Simulation summary

r2SCAN gives Cd₃SeTe₂ in P-3m1 a mean atomic volume of 26.4 Å³/atom.
r2SCAN+D4 gives CsSrP in P4/nmm a mean atomic volume of 38.8 Å³/atom.